Calculated properties

TaTe3 in P2_1/m
functional: r2SCAN+rVV10
Drude plasma energy ħΩ_p: 1.66 eV
rms band velocity at the Fermi level: 3.96 ×10⁵ m/s
bulk resistivity × electron mean free path: 72.5 ×10⁻¹⁶ Ω m²
min. plasma freq.: 0.61 eV
maximum plasma energy ħω_p: 2.66 eV
ρ0λ along the best axis: 28.4 ×10⁻¹⁶ Ω m²

Ti6RhSb2 in P-62m
functional: DFT (r2SCAN)
Drude plasma energy ħΩ_p: 3.07 eV
rms band velocity at the Fermi level: 3.00 ×10⁵ m/s
bulk resistivity × electron mean free path: 16.0 ×10⁻¹⁶ Ω m²
min. plasma freq.: 1.68 eV
maximum plasma energy ħω_p: 4.76 eV
ρ0λ along the best axis: 6.91 ×10⁻¹⁶ Ω m²

Nb3Rh4Cu in Pmma
functional: DFT (r2SCAN)
Drude plasma energy ħΩ_p: 3.26 eV
rms band velocity at the Fermi level: 3.15 ×10⁵ m/s
bulk resistivity × electron mean free path: 15.8 ×10⁻¹⁶ Ω m²
min. plasma freq.: 3.09 eV
maximum plasma energy ħω_p: 3.35 eV
ρ0λ along the best axis: 14.6 ×10⁻¹⁶ Ω m²

Mg3PtIn in Pmmn
functional: DFT (r2SCAN)
Drude plasma energy ħΩ_p: 6.32 eV
rms band velocity at the Fermi level: 9.73 ×10⁵ m/s
bulk resistivity × electron mean free path: 12.5 ×10⁻¹⁶ Ω m²
min. plasma freq.: 5.91 eV
maximum plasma energy ħω_p: 6.55 eV
ρ0λ along the best axis: 11.7 ×10⁻¹⁶ Ω m²

HfNb2AlC2 in P6_3/mmc
functional: DFT (r2SCAN)
Drude plasma energy ħΩ_p: 3.78 eV
rms band velocity at the Fermi level: 5.51 ×10⁵ m/s
bulk resistivity × electron mean free path: 19.4 ×10⁻¹⁶ Ω m²
min. plasma freq.: 1.89 eV
maximum plasma energy ħω_p: 4.43 eV
ρ0λ along the best axis: 14.5 ×10⁻¹⁶ Ω m²

Sr2CuNiN2 in Pmmm
functional: DFT (r2SCAN)
Drude plasma energy ħΩ_p: 3.02 eV
rms band velocity at the Fermi level: 4.86 ×10⁵ m/s
bulk resistivity × electron mean free path: 26.6 ×10⁻¹⁶ Ω m²
min. plasma freq.: 0.90 eV
maximum plasma energy ħω_p: 5.05 eV
ρ0λ along the best axis: 9.52 ×10⁻¹⁶ Ω m²

Y2Rh4Ge3 in Cmce
functional: DFT (r2SCAN)
Drude plasma energy ħΩ_p: 2.50 eV
rms band velocity at the Fermi level: 2.91 ×10⁵ m/s
bulk resistivity × electron mean free path: 24.8 ×10⁻¹⁶ Ω m²
min. plasma freq.: 2.12 eV
maximum plasma energy ħω_p: 2.94 eV
ρ0λ along the best axis: 18.5 ×10⁻¹⁶ Ω m²

TiAgZnIn in P4mm
functional: DFT (r2SCAN)
Drude plasma energy ħΩ_p: 3.77 eV
rms band velocity at the Fermi level: 5.63 ×10⁵ m/s
bulk resistivity × electron mean free path: 20.1 ×10⁻¹⁶ Ω m²
min. plasma freq.: 3.02 eV
maximum plasma energy ħω_p: 4.10 eV
ρ0λ along the best axis: 16.8 ×10⁻¹⁶ Ω m²

PdIn in P2_13
functional: DFT (r2SCAN)
Drude plasma energy ħΩ_p: 5.38 eV
rms band velocity at the Fermi level: 7.86 ×10⁵ m/s
bulk resistivity × electron mean free path: 14.0 ×10⁻¹⁶ Ω m²

Ba2Sr4Sb3F2 in I4/mmm
functional: r2SCAN+rVV10
Drude plasma energy ħΩ_p: 1.62 eV
rms band velocity at the Fermi level: 2.24 ×10⁵ m/s
bulk resistivity × electron mean free path: 49.9 ×10⁻¹⁶ Ω m²
min. plasma freq.: 0.56 eV
maximum plasma energy ħω_p: 1.94 eV
ρ0λ along the best axis: 35.8 ×10⁻¹⁶ Ω m²

Ba3Al11 in Immm
functional: DFT (r2SCAN)
Drude plasma energy ħΩ_p: 3.68 eV
rms band velocity at the Fermi level: 5.45 ×10⁵ m/s
bulk resistivity × electron mean free path: 21.4 ×10⁻¹⁶ Ω m²
min. plasma freq.: 3.19 eV
maximum plasma energy ħω_p: 4.27 eV
ρ0λ along the best axis: 17.7 ×10⁻¹⁶ Ω m²

Ca3Pt4Ga7 in C2/m
functional: DFT (r2SCAN)
Drude plasma energy ħΩ_p: 3.84 eV
rms band velocity at the Fermi level: 5.62 ×10⁵ m/s
bulk resistivity × electron mean free path: 19.9 ×10⁻¹⁶ Ω m²
min. plasma freq.: 2.71 eV
maximum plasma energy ħω_p: 5.14 eV
ρ0λ along the best axis: 11.7 ×10⁻¹⁶ Ω m²